DFT results

| Formula | Symmetry | System | Method | Remark | Computed band-gap energy [eV] |
|---|---|---|---|---|---|
| Ir2 Ta1 | #141 | (001) face, 12.0 Å thick film | HSE06 hybrid DFT | - | 0.00 |
| As3 Sb1 Se2 Te4 | #8 | - | GW (G₀W₀@r²SCAN) | doubtful: the cell's symmetry or starting geometry may have kept it from a lower structure | 0.43 |
| Ta1 V5 W4 | #123 | (101) face, 9.0 Å thick film | HSE06 hybrid DFT | - | 0.00 |
| Sc2FeAl4Ge2 | I4/mmm | - | rev-vdW-DF2 | - | 0.00 |
| Mo3 Nb1 W2 | #65 | (010) face, 9.5 Å thick film | HSE12s+SOC | - | 0.00 |
| Mo1 Nb3 | #69 | - | r2SCAN meta-GGA | - | 0.00 |
| Au5 In1 Y4 | #123 | (110) face, 7.5 Å thick film | HSE03 | - | 0.00 |
| Al1 Cu1 Ni1 Zr1 | #216 | (110) face, 6.5 Å thick film | HSE12s | - | 0.00 |